Calculated properties

r2SCAN+rVV10 run on Nb2NiTe4 (P-3m1) finished: volume per atom = 23.2 Å³/atom
HSEsol run on Ag4Zn7In4AsTe16 (I-4) finished: crystal density = 5.84 g/cc
band alignment (HSE06, as a correction to r2SCAN+rVV10) run on CuCd2GaTe4 (I-42m), (110) facet finished: HSE06 driving force for photocatalytic H₂ evolution at pH 7 = 0.13 eV, band-edge overpotential for oxygen evolution χ(O₂) at pH 7 (HSE06) = 0.15 eV, HSE06 limiting driving force for water splitting at pH 7 on the most stable surface = 0.13 eV
HSE06 run on NaBaScSi2O7 (P21/m) finished: calculated min. direct gap = 6.44 eV
RPBE run on ZrNiSi2 (Cmcm), (131) facet finished: E_ads(N) from RPBE = -0.32 eV
r2SCAN run on CaCu6Ga6 (Immm), (010) surface (remark: on the Ga side of (010), N next to Ga, H to Cu) finished: dissociation barrier of adsorbed NH3 (r2SCAN) = 1.42 eV, kinetic barrier to dissociative adsorption of NH3 gas with the r2SCAN meta-GGA = 0.61 eV, r2SCAN final-state (FS) energy of NH3 split into neighbouring adsorbates = -0.32 eV, DFT-r2SCAN transition-state energy for bond cleavage in NH3 = 0.609 eV
HSE06 run on In3AsSe6 (P-1) finished: calculated min. direct gap = 1.95 eV, calculated band gap including spin-orbit coupling = 1.40 eV
r2SCAN+U run on MgMnZr2O6 (R3) finished: maximum atomic magnetic moment μ_max = 4.22 μB, μ_0M = 0.00 T, lowest energy among non-FM spin configurations, referenced to FM = -3 meV per magnetic atom
r2SCAN run on Sc5Cu2Sb (I4/mcm) finished: crystal density = 4.80 g/cc, energy relative to the most stable decomposition products = 16 meV per atom, cohesive energy = 4.27 eV/atom, DOS at the Fermi level = 1.03 per eV per atom
r2SCAN run on Sn2Te3O8 (Cmcm) finished: formation energy per atom = -1.13 eV/atom
r2SCAN run on ZrNi5B2 (Immm), (103) facet finished: non-dissociative NH3 adsorption energy with the r2SCAN functional = -1.28 eV
r2SCAN run on SrMg8Al4 (I4/mmm) finished: volume per atom = 21.9 Å³/atom